Within TASK on r2SCAN geometries, MgZnO<sub>2</sub>:Mo (Pmc2₁, No. 26) with Mo substituting for 3.12% of the Mg (6.6×10²⁰ cm⁻³) (ordered alloy, periodic array of neutral dopants, at the undoped r2SCAN lattice, site symmetry 1, no spin-orbit coupling) (remark: not checked against measurements; another form is close in energy, and other methods may prefer it; dopant states pin the Fermi level, so the carrier count is an estimate) is found to have a band center of the lowest minority-spin Mo d-derived CB state above the valence-band maximum of 6.03 eV, a bottom edge of the lowest Mo d level (minority spin) in the CB relative to the VBM of 5.89 eV, an E<sub>top</sub>(lowest minority-spin Mo d, CB) − E<sub>VBM</sub> of 6.20 eV, an occupancy of the lowest-energy minority-spin Mo d-like state in the CB of 0.0 % and a share on Mo of the lowest minority-spin Mo d level in the conduction band of 71 %.